Computed values

We ran r²SCAN+rVV10 on a substitutional palladium impurity at the tantalum site (Pd$_{\mathrm{Ta}}$) in Ta$_{2}$O$_{5}$ (Cmmm, #65) (1 out of 8) and found that its cell spin magnetic moment is 0.989 Bohr magnetons and its highest spin moment of any atom is 0.278 Bohr magnetons.

When a (100) slab of SrZn$_{2}$Al$_{2}$ (thickness ≈ 8 Å, indices referred to the ordered cell, In substituted for the outermost Al) is calculated with OFR2, the workfunction is 3.8 eV.

We ran r²SCAN+SOC on ordered Hf$_{0.5}$Ti$_{0.5}$VGe (I4mm, #107) and found that its N(E) within ~0.4 eV of E$_{F}$ is 0.560 states/eV per atom.

When a substitutional tin impurity at the iron site (Sn$_{\mathrm{Fe}}$) (4-fold site) in Fe$_{3}$O$_{4}$ (I4$_{1}$/amd, #141) (1 out of 12) is calculated with HISS, the cell spin magnetic moment is 50 Bohr magnetons and the highest spin moment of any atom is 4.223 Bohr magnetons.

When Cs$_{2}$CaF$_{4}$ (001) (I4/mmm, #139) (14.7 Å thick film) is calculated with r2SCAN, the surface energy is 0.2 J/m^2.

We ran r2SCAN on Sc$_{4}$InSnC$_{2}$ (P$\bar{6}$m2, #187) and found that its a-axis lattice constant is 3.363 Å, its unit-cell edge length c is 15.02 Å, its crystal density is 4.937 g/cm³, its average nearest-neighbour interatomic distance is 2.515 Å and its minimum distance between any two atoms is 2.280 Å.

When PbBi$_{2}$Te$_{4}$ (C2/m, #12) is calculated with rev-vdW-DF2, the V/N is 35 Å^3/atom.

When NpPd$_{3}$ (0001) (P6$_{3}$/mmc, #194) (7.1 Å thick film) is calculated with PBEsol, the surface energy is 1.5 J/m^2.

We ran PBEsol on La3IrIn3Sn2 (P-62m) and found that its N(E) within ~0.4 eV of E$_{F}$ is 0.409 states/eV per atom, its Voigt–Reuss–Hill shear modulus is 45.43 GPa, its VRH-averaged elastic modulus E is 112.8 GPa, its C$_{11}$ is 119.4 GPa, its C$_{12}$ is 42.60 GPa and its C$_{13}$ is 50.59 GPa.

When InAlSe3 (R3m) is calculated with r²SCAN+D3(BJ), the conduction-band effective mass is 0.17 m_0.

We ran r2SCAN on ordered Hg$_{0.8}$Zn$_{0.2}$Se$_{0.2}$Te$_{0.8}$ (I$\bar{4}$, #82) and found that its a-axis lattice constant is 10.11 Å and its unit-cell edge length c is 6.410 Å.

When Mn$_{5}$Co (P$\bar{6}$2m, #189) is calculated with PET-OMat-S (machine-learned potential), the C$_{44}$ is 94.98 GPa, the isotropic Poisson ratio (VRH) is 0.269, the speed of sound (longitudinal, polycrystalline) is 6.193 km s⁻¹, the shear sound speed (polycrystalline) is 3.480 km s⁻¹ and the Θ$_{D}$ (elastic) is 525.4 K.

When La$_{2}$Sb (101) (P4/nmm, #129) (12.3 Å thick film) is calculated with PBEsol, the workfunction is 2.7 eV.

When Y$_{2}$CuZn$_{4}$Ga$_{3}$ (P$\bar{4}$m2, #115) is calculated with BEEF-vdW, the N(E) within ~0.4 eV of E$_{F}$ is 0.360 states/eV per atom.

When K$_{2}$PdZn$_{2}$Cl$_{8}$ (C2/m, #12) is calculated with PBEsol, the a-axis lattice constant is 11.66 Å, the lattice constant b is 6.534 Å, the unit-cell edge length c is 10.79 Å, the crystal density is 2.711 g/cm³, the average nearest-neighbour interatomic distance is 2.355 Å and the β angle of the conventional unit cell is 116.7 degrees.

When CaIrPtSi$_{2}$ (100) (P4/nmm, #129) (4.1 Å thick film) is calculated with r²SCAN+SOC, the workfunction is 4.1 eV.

We ran PBEsol on HfRuPdGa (100) (I$\bar{4}$m2, #119) (6.3 Å thick film) and found that its surface energy is 2.1 J/m^2.

We ran LDA on NbPtCu (11$\bar{2}$0) (P$\bar{6}$m2, #187) (4.3 Å thick film) and found that its N(E) within ~0.2 eV of E$_{F}$ is 1.030 states/eV per atom.

We ran PBEsol on a substitutional molybdenum impurity at the ruthenium site (Mo$_{\mathrm{Ru}}$) in VMnRuZn (F$\bar{4}$3m, #216) (1 out of 8) (remark: doubtful) and found that its substitution energy E$_{sub}$ is 1.2 eV.

We ran LDA on Pt$_{2}$CuIn$_{4}$ (11$\bar{2}$0) (R$\bar{3}$m, #166) (8.6 Å thick film) and found that its workfunction is 4.4 eV.

We ran LDA on Cs$_{2}$IrOCl$_{5}$ (001) (Cmcm, #63) (17.3 Å thick film) (remark: doubtful: it includes the strain energy of another functional's geometry) and found that its surface energy is 0.2 J/m^2.

We ran PET-OMat-S (machine-learned potential) on a neutral missing phosphorus atom (v$_{\mathrm{P}}$) (next to 4 Ga) in ordered In$_{0.4}$Ga$_{0.6}$P (I$\bar{4}$m2, #119) (30 atoms per supercell, pure elements as reference) and found that its energy of formation is 3.2 eV.

When MnNi3 (I4/mmm) is calculated with BEEF-vdW (remark: not the ground state), the N(E) within ~0.2 eV of E$_{F}$ is 1.548 states/eV per atom, the avg. Fermi velocity v$_{F}$ is 1.618 10⁵ m/s, the spin polarization near the Fermi level is -8.13 % and the highest spin moment of any atom is 3.030 Bohr magnetons. Measurements on MnNi3 (Cu3Au type, ordered, Pm-3m) find an ordered moment of 3.18 μB (for Mn, 298 K, neutron diffraction).

When Ni$_{7}$Al (Fm$\bar{3}$m, #225) is calculated with r2SCAN, the a-axis lattice constant is 7.006 Å.

We ran r²SCAN+SOC on the (110) surface of Mg2SeTe (P4/mmm) (8.6 Å film) (remark: doubtful: it includes the strain energy of another functional's geometry) and found that its surface energy is 0.3 J/m^2.

We ran BEEF-vdW on a neutral gallium interstitial (Ga$_{\mathrm{i}}$) in Ba$_{2}$Ga$_{3}$Al$_{4}$Ge (P$\bar{4}$m2, #115) (40-atom simulation cell) and found that its N(E) within ~0.4 eV of E$_{F}$ is 0.307 states/eV per atom.

We ran r2SCAN on Ta$_{2}$CrC$_{3}$ (P$\bar{3}$m1, #164) and found that its a-axis lattice constant is 3.131 Å and its unit-cell edge length c is 14.85 Å.

We ran r2SCAN on Zr$_{3}$Fe$_{2}$Au (101) (P4/mmm, #123) (11.8 Å thick film) (remark: doubtful: it includes the strain energy of another functional's geometry) and found that its surface energy is 2.1 J/m^2.

When the (110) surface of HfTiNbPd (P4mm) (11.5 Å film) is calculated with r²SCAN+D3(BJ)-ATM, the workfunction is 4.1 eV.

We ran HSE06 on ordered MgS$_{0.25}$Se$_{0.75}$ (Pmn2$_{1}$, #31) and found that its calculated largest E$_{g}$ near the Fermi energy is 3.802 eV and its calculated energy gap between occupied and unoccupied states is 3.802 eV.

When FeAuSb4 (P21/c) is calculated with MACE-MPA-0 (machine-learned potential), the K$_{0}$ is 64 GPa.

We ran PBEsol on PbCdSnTe$_{3}$ (Imm2, #44) and found that its N(E) within ~0.2 eV of E$_{F}$ is 0.199 states/eV per atom.